## amorphous In$_2$O$_3$ with an O vacancy, averaged over samples
HSE results
remark: a learned potential made the glass; not checked against measurements
E$_m$ (long-range, from the deepest site), q = +2: 1.15 eV

## nitrided SiO$_2$ film on the polar 4H-SiC surfaces, C atom (bonded to 1 O at 1.57 Å and 3 Si at 1.92 to 2.00 Å; 2.0 Å from the defect's centre; 0.8 Å into the 4H-SiC from the interface at the C face (000-1) of 4H-SiC) at interstitial H (charge +1; 0.8 Å into the amorphous SiO2 from the interface at the C face (000-1) of 4H-SiC) in a stack
HSE results
remark: one small model of the interface
ground-state IAO charge of C: -0.57 e

## melt-quenched amorphous InGaZnO$_4$ (quench rate 3 K/ps), O atom (bonded to 2 In and 1 Zn; 2.93 Å from the defect) at an O vacancy (charge 0; the missing O was bonded to 1 In, 1 Ga and 2 Zn; nearest metals In at 1.5 Å, Ga at 1.8 Å, Zn at 2.2 Å, Zn at 2.7 Å and Ga at 3.5 Å)
LAK on r2SCAN geometries results
remark: such values missed their lab check; a learned potential made the glass; includes a lasting rearrangement of the glass
¹⁷O quadrupolar coupling constant C_Q: 4.89 MHz

## NH$_2$/NH-terminated amorphous Si$_3$N$_4$ (4.3 NH$_2$/nm², 4.3 NH/nm²), reaction Ru(dmbd)(CO)3 → RuC9H10O3(NH2)* (in which the surface's Si-N bond parts, with what it took from the surface in brackets; Ru(dmbd)(CO)3 = tricarbonyl(2,3-dimethylbutadiene)ruthenium) at a full inhibitor layer of butanal (bound by butanal → C4H8O*; 0.9 per nm²), surface cell area 1.16 nm², p = 10 Pa
transition-state theory on HSE06-D3(BJ)//r2SCAN+rVV10 results
remark: not checked against measurements; its edge-sharing tetrahedra may be unusually reactive; one patch of a glass that a learned potential made; the slab has a lower form; with estimated vibrations
log10[k(250 °C)/s⁻¹] for the adsorbed precursor state reacting: -1.9

## OCH$_3$-functionalized α-cristobalite SiO$_2$(101) (4.9 groups nm⁻²), reaction OMe* + SiMe3(NMe2) → NMe2* + SiMe3(OMe) (SiMe3(NMe2) = (dimethylamino)trimethylsilane), surface cell area 1.63 nm², p = 10 Pa
transition-state theory on HSE06-D3(BJ)//r2SCAN+rVV10 results
remark: r2SCAN+rVV10 missed its lab check on sticking probabilities; a lower, reacted state exists
log10(r$_{net}$ / s⁻¹) per site at 150 °C, competing reactions neglected: -23.2
log10(r$_{net}$ / s⁻¹) per site at 250 °C, competing reactions neglected: -19.7
log10(r$_{net}$ / s⁻¹) per site at 350 °C, competing reactions neglected: -17.3
log10(r$_{net}$ / s⁻¹) per site at 450 °C, competing reactions neglected: -15.5

## RuAl (ruthenium aluminide) (Pm$\bar{3}$m, No. 221), (110) face
rev-vdW-DF2 results
remark: not checked against measurements
work function Φ: 4.92 eV

## the gas-phase reaction AsEt3 + H2O → AsEt2(OH) + C2H6
transition-state theory on CCSD(T)//PBE0-D3(BJ) results
remark: not checked against measurements; the barrier from the reactants' complex may be much higher
log10 k$_{eff}$ (s⁻¹) per molecule at 100 Pa co-reactant pressure and 200 °C: -27.5
log10 k$_{eff}$ (s⁻¹) per molecule at 100 Pa co-reactant pressure and 300 °C: -22.2
log10 k$_{eff}$ (s⁻¹) per molecule at 100 Pa co-reactant pressure and 400 °C: -18.4

## reaction Ti(N(CH3)2)Cl* → Ti(N(CH3)2)* + Cl* on N/Ti-terminated TiN(100)
RPBE//rev-vdW-DF2 results
remark: this method puts whole depositions too far uphill
reaction energy at infinite separation of the adsorbed species: 1.45 eV

## the transition state of the gas-phase ligand exchange ScBr3 + SiH2Cl2 → ScBr2Cl + SiH2BrCl, singlet path
ωB97X-D3(BJ) results
imaginary frequency magnitude: 163 cm^-1
net charge of the first reactant fragment from Hirshfeld population analysis: -0.06 e

## Mo(CO) adsorbed on Si-terminated t-MoSi$_2$(112)
rev-vdW-DF2 results
remark: this method missed its lab check
formation energy referenced to solid Mo and gas-phase CH$_4$, H$_2$O and H$_2$: 1.48 eV

## Ti3SiC2 (P63/mmc), (0001) top surface, current in that plane and perpendicular to [11-20], single crystal with fully diffuse surfaces
r2SCAN + a Boltzmann size-effect model results
remark: not checked against measurements; its bulk resistivity comes from a calculation that missed its lab check
295 K resistivity of a 5 nm-thick film: 26.3 uOhm cm
295 K resistivity of a 10 nm-thick film: 21.8 uOhm cm
295 K resistivity of a 20 nm-thick film: 19.5 uOhm cm

## second transition state in the aqueous cleavage of the Si-N bond of Si(OSiH3)(NH2)2-NHSiH3 (a cluster model of silicon oxynitride) by water, 3 further explicit waters, in pure water, associative path; at this point: H transfer
ωB97M-V/SMD//B3LYP-D4 results
WBI of the Si–N bond to the leaving group: 0.51
net atomic charge of the silicon centre from intrinsic atomic orbitals: 1.77 e
IAO charge on the leaving N: -1.03 e

## one Sb atom on free-standing monolayer 1H-MoSe2 with one Mo vacancy, where it lands
r2SCAN+rVV10 results
remark: this method missed its lab check
out-of-plane distance from the center plane of the sheet: 2.73 Å

## wurtzite AlN with Sc on 25% of the cation sites, (0001) film at +3% biaxial strain, one quasi-random Al36Sc12N48 cell
r2SCAN+rVV10 results
remark: not checked against measurements
unit-cell dimension a: 3.317 Å
unit-cell dimension along the c axis: 4.822 Å

## TiCl$_4$ on a suspended single layer of WSe$_2$, 0.66 intact molecules per nm²
HSE06-D3//r2SCAN+rVV10 results
remark: not checked against measurements
energy of adsorption, negative when adsorption is favorable: -0.77 eV

## vacuum-separated Hf$_{0.5}$Zr$_{0.5}$O$_2$ (011) slab containing 8 cation planes and constructed from the non-centrosymmetric orthorhombic structure (space group Pca2_1), both faces modified, each with 2 × (2 F replacing one O) per 37 Å² cell, Hf and Zr occupying alternate planes, polar along c
r2SCAN+rVV10 results
remark: not checked against measurements
deviation of the cation interplanar spacing d_1,2 from its bulk value (planes indexed from the surface with positive polarization charge): -6.2 %
deviation of the cation interplanar spacing d_2,3 from its bulk value (planes indexed from the surface with positive polarization charge): 2.8 %
deviation of the cation interplanar spacing d_3,4 from its bulk value (planes indexed from the surface with positive polarization charge): 0.1 %
deviation of the cation interplanar spacing d_4,5 from its bulk value (planes indexed from the surface with positive polarization charge): 1.5 %
deviation of the cation interplanar spacing d_5,6 from its bulk value (planes indexed from the surface with positive polarization charge): 0.0 %
deviation of the cation interplanar spacing d_6,7 from its bulk value (planes indexed from the surface with positive polarization charge): 0.4 %